| formula | space group | system | method | remark | pair interaction energy (negative = attractive) [eV] |
|---|---|---|---|---|---|
| Co<sub>6</sub>Ge<sub>5</sub>Mn<sub>6</sub>W | Cm, #8 | dopants on nearby sites | HISS | doubtful: it includes the strain energy of another functional's geometry | -1.351 |
| BiGa<sub>8</sub>Se<sub>7</sub> | C2/m, #12 | dopants on nearby sites | r2SCAN+D3(BJ)-ATM | doubtful | -0.533 |
| Hf2Zr16Zn3N3 | P-1 | far pair | HSEsol | doubtful: it includes the strain energy of another functional's geometry | 0.002 |
| Al<sub>13</sub>CoNb<sub>12</sub> | P1, #1 | dopant pair: middle | HSE06 hybrid DFT | doubtful: it includes the strain energy of another functional's geometry | 0.400 |
| AuP<sub>7</sub>Zn<sub>4</sub> | P1, #1 | dopant pair: middle | BEEF-vdW | doubtful: it includes the strain energy of another functional's geometry | -0.316 |
| B<sub>8</sub>Mn<sub>7</sub>V | C2, #5 | dopants on nearby sites | PET-OMat-S (machine-learned potential) | - | -0.074 |
| C<sub>4</sub>Hf<sub>2</sub>MoN<sub>4</sub>Zr<sub>5</sub> | Cm, #8 | dopants far apart | DFT (PBEsol) | doubtful: the reference from which the result counts may be unsound | 0.536 |
| Sc6Te5BrS6 | C2/m | close pair | r2SCAN+D3(BJ)-ATM | doubtful: it includes the strain energy of another functional's geometry | -1.166 |
| Ge<sub>8</sub>Se<sub>7</sub>Sn | P1, #1 | dopants on nearby sites | HSE06 hybrid DFT | doubtful: it includes the strain energy of another functional's geometry | -0.442 |
| Sc2Mo2Cr7Co | Pm | far pair | HSE06 hybrid DFT | doubtful: it includes the strain energy of another functional's geometry | -0.153 |
| Al<sub>16</sub>As<sub>9</sub>Ga<sub>9</sub>P<sub>18</sub>Pb<sub>2</sub> | Cm, #8 | dopants on nearby sites | r2SCAN meta-GGA | doubtful: the cell, or its vacuum, may be too small for this result | -0.099 |
| Ga2Al5SiP2Sb6 | Cm | close pair | r2SCAN meta-GGA | doubtful: the reference from which the result counts may be unsound | -0.352 |
| Cd4Zn4SeO7 | R3m | far pair | r2SCAN meta-GGA | - | -0.982 |
| AlMg<sub>7</sub>Pt<sub>4</sub> | C2/m, #12 | dopants on nearby sites | DFT (PBEsol) | doubtful | -0.084 |
| Cl<sub>8</sub>FRe<sub>3</sub> | P1, #1 | dopants on nearby sites | SevenNet-0 (machine-learned potential) | doubtful: it includes the strain energy of another functional's geometry | -0.505 |
| Cl<sub>2</sub>Nb<sub>3</sub>S<sub>16</sub>Te<sub>6</sub>W<sub>9</sub> | Cm, #8 | dopants far apart | rVV10 | doubtful: the cells may differ in a second way, such as a distortion that only some of them made, so their differences needn't come from the stated change | -0.951 |
| Hf7NbRh2Zn2 | P4mm | middle pair | GAM | doubtful: it includes the strain energy of another functional's geometry | 0.020 |
| Al<sub>3</sub>C<sub>9</sub>Ta<sub>11</sub>Ti | Cm, #8 | dopant pair: middle | HSE06 hybrid DFT | doubtful: it includes the strain energy of another functional's geometry | 0.230 |
| B<sub>4</sub>FeW<sub>7</sub> | Amm2, #38 | dopants far apart | SevenNet-0 (machine-learned potential) | doubtful: the cell, or its vacuum, may be too small for this result | 0.268 |
| Cl<sub>7</sub>K<sub>4</sub>Rb<sub>2</sub>SeTl<sub>2</sub> | P1, #1 | dopants far apart | MACE-MPA-0 (machine-learned potential) | - | -0.780 |
| Al<sub>7</sub>Fe<sub>8</sub>Pt | Fd-3m, #227 | dopants far apart | MACE-MPA-0 (machine-learned potential) | doubtful: the cells may differ in a second way, such as a distortion that only some of them made, so their differences needn't come from the stated change | -0.001 |
| W4SiSe7 | C2/m | middle pair | r2SCAN+rVV10 | - | -0.432 |
| Rh<sub>25</sub>Zr<sub>2</sub> | Immm, #71 | dopants on nearby sites | TM | doubtful: it includes the strain energy of another functional's geometry | 0.395 |
| As<sub>5</sub>In<sub>5</sub>SbZn | Fmm2, #42 | dopants far apart | MACE-MPA-0 (machine-learned potential) | - | 0.247 |